DFT results

Calculations on Co substituting for Sn in CaSnO3 (R-3) (1 in 8) with HSE yield a lattice constant a of 5.467 Å, a lattice constant c of 15.27 Å, a mean distance from the doped site to its 6 nearest neighbours of 1.998 Å and a change in volume per atom of -1.304 %.